First-principles data

zinc at the Σ13 (510) symmetric tilt boundary about the [001] axis in fcc copper, substitutional at Cu site, 1.02 solute atoms/nm² by r2SCAN + Landauer transport (remark: this method missed its lab check on pure metals' clean boundaries; may not be converged) -> specific resistance added to the clean boundary's -0.005 fΩ m², specific resistance 0.107 fΩ m², mean electron reflection probability 10.8 %, Landauer conductance per area 1.007 ×10¹⁵ S/m²
gaseous Ru(chd)(CO), name: carbonyl(1,3-cyclohexadiene)ruthenium by G0W0@ωB97X-D3(BJ)//ωB97X-D3(BJ) (remark: not checked against measurements) -> binding energy of occupied level 19 (counted from the highest, with levels of like energy grouped) 23.8 eV, binding energy of occupied level 20 (counted from the highest, with levels of like energy grouped) 26.1 eV, binding energy of occupied level 21 (counted from the highest, with levels of like energy grouped) 33.3 eV
(110)-oriented SrTiO3/SrSnO3 perovskite superlattice, P21 phase, 1/1 stacking of cation planes, no applied stress by r2SCAN+rVV10 (remark: not checked against measurements) -> largest displacement of O from its ideal site 0.33 Å
a 4-atom Co cluster on bare CoSi2(111), ending in a Si-Co-Si trilayer, unreacted with the surface by RPBE (remark: the same calculation in r2SCAN+rVV10 missed its lab check; the flat form isn't level) -> energy of the heaped or upright form less the flat-lying form 3.87 eV